With rev-vdW-DF2, we obtain for the band of the O-H stretch of weakly hydrogen-bonded OH bonded to Si (the lower in wavenumber of 2 such; one mode per cell) at the reacting site after the step O-Ru(C5H5)* + HCOOH → O-Ru(O2CH)* + CpH (earlier: RuCp2 binds at O-H and loses Cp as CpH) on α-cristobalite SiO2(101) slab bearing 4.9 single silanols (≡Si-OH) per square nanometer of surface (1.6 nm² per periodic cell) (remark: not checked against measurements; the product may have lower forms) an IR band intensity per simulation cell (electric field along the surface normal) of 0.1 km/mol.

With rev-vdW-DF2, we obtain for the band of the skeletal bend at C bonded to O and Ru (mixed with the skeletal bend at Ru bonded to six C and N; 2 modes per cell) at the reacting site after the step Ru(dmbd)(CO)3 → Ru(dmbd)(CO)2* + CO (dmbd = 2,3-dimethylbutadiene) on β-Si3N4(0001) functionalized with NH2 at 6.0/nm² and NH at 6.0/nm² (1.5 nm² per periodic cell) (remark: not checked against measurements; the product may have lower forms; less sure, as it couples to atoms that were held) an IR band intensity per simulation cell (electric field along the surface normal) of 0.6 km/mol.